- ordered Zn0.5Cd0.5P2 (Pc): r2SCAN+D3(BJ)-ATM heat of formation -0.24 eV/atom
- Al3In4N7 (R3m): r2SCAN+D3(BJ)-ATM+SOC heat of formation -0.65 eV/atom